compound, case, theory, remark, intrinsic-atomic-orbital (IAO) charge of Ga (ground state) [e]
SiO₂/GaN stack with interfaces on the polar GaN faces, Ga atom (bonded to 1 H at 1.88 Å and 4 N at 1.97 to 2.00 Å; bonded to the added H; 4.0 Å into the GaN from the interface at the N face (000-1) of GaN) at interstitial H (charge -1; 4.6 Å into the GaN from the interface at the N face (000-1) of GaN) in a stack, HSE06, one small model of the interface, 0.84
amorphous HfO₂ on an amorphous InGaZn₄O₇ substrate, Ga atom (bonded to 3 O at 1.86 to 1.90 Å and 1 N at 1.96 Å; bonded to the added N; 0.3 Å into the amorphous InGaZn4O7 from the interface) at an O vacancy with added NH (charge +4; 0.4 Å into the amorphous InGaZn4O7 from the interface) in a stack, HSE06, one small model of the interface; includes a wider rearrangement of the stack; atoms move off their sites; the passivant doesn't stay bonded at the defect, 0.91
Al₂O₃/As-terminated In₀.₅Ga₀.₅As(001), Ga atom (bonded to 3 As at 2.57 to 2.81 Å; 2.7 Å from the defect's centre; 2.4 Å into the In0.5Ga0.5As from the interface) at O on As's site with added H (charge 0; 4.4 Å into the In0.5Ga0.5As from the interface) in a stack, HSE06, one small model of the interface; the alloy is an ordered stand-in, -0.12
GaN(0001) with an overlayer of Al₂O₃, Ga atom (bonded to 4 N at 1.94 to 1.95 Å; 6.1 Å into the GaN from the interface at the Ga face (0001) of GaN) in a stack, HSE06, one small model of the interface; the glass has partly ordered, 0.86
amorphous Al₂O₃ on an amorphous InGaZnO₄ substrate, Ga atom (bonded to 1 N at 1.89 Å and 4 O at 1.91 to 2.15 Å; bonded to the added N; 1.0 Å into the amorphous InGaZnO4 from the interface) at an O vacancy with added N (charge -1; 0.1 Å into the amorphous InGaZnO4 from the interface) in a stack, HSE06, one small model of the interface; includes a wider rearrangement of the stack, 0.99
amorphous HfO₂ on an amorphous InGa₃Zn₂O₈ substrate, Ga atom (bonded to 3 O at 1.82 to 1.84 Å and 1 N at 1.86 Å; bonded to the added N; 6.8 Å into the amorphous InGa3Zn2O8 from the interface) at an O vacancy with added N (charge -1; 6.2 Å into the amorphous InGa3Zn2O8 from the interface) in a stack, HSE06, one small model of the interface; includes a wider rearrangement of the stack, 0.95
amorphous Al₂O₃ on an amorphous In₃GaZn₂O₈ substrate, Ga atom (bonded to 4 O at 1.81 to 1.94 Å; 6.4 Å into the amorphous In3GaZn2O8 from the interface) in a stack, HSE06, one small model of the interface, 0.99
Si₃N₄/GaN stack with interfaces on the polar GaN faces, Ga atom (bonded to 1 H at 1.61 Å and 3 N at 1.95 to 1.97 Å; 0.6 Å into the GaN from the interface at the Ga face (0001) of GaN) in a stack, HSE06, one small model of the interface, 0.71
Al2O3 on Al0.25Ga0.75N(0001), Ga atom (bonded to 4 N at 1.95 to 1.96 Å; 6.0 Å into the Al0.25Ga0.75N from the interface at the Ga face (0001) of Al0.25Ga0.75N) in a stack, HSE06, one small model of the interface; the glass has partly ordered, 0.85